Computed values

Formula & Symmetry & Case & Theory & Remark & Result \\
\hline
hydroxylated bixbyite In2O3(111), with 3.4 bridging OH per nm² & - & surface In atom (bonded to 5 O, and to O of the adsorbate; 1.7 Å below the adsorbate-free surface's top heavy atom; one of 3 alike) beside the adsorbed product of the step OH* + MeSO3H → O3SMe* + H2O, coverage 0.56 per nm² & r2SCAN on r2SCAN+rVV10 geometries & the product may have lower forms & In Bader charge (ground state) 1.94 e; Bader atomic charge q(In) in the core-hole final state, hole charge counted 2.37 e; max–min spread in initial-state In 3d5/2 chemical shifts among like atoms 0.31 eV \\
InGaZnO4 (IGZO) & P2/m & H at an interstitial site next to substitutional Li on the Zn site (H_i–Li_Zn), row-ordered Ga/Zn, charge state 0 & r2SCAN & - & atoms-in-molecules (AIM) charge of one indium atom 3.2 Å from the defect's center 1.92 e; atoms-in-molecules (AIM) charge of one gallium atom 3.3 Å from the defect's center 1.90 e; atoms-in-molecules (AIM) charge of one oxygen atom 3.3 Å from the defect's center -1.31 e; atoms-in-molecules (AIM) charge of one oxygen atom 3.4 Å from the defect's center -1.28 e; atoms-in-molecules (AIM) charge of one gallium atom 3.5 Å from the defect's center 1.93 e; atoms-in-molecules (AIM) charge of one zinc atom 3.6 Å from the defect's center 1.33 e \\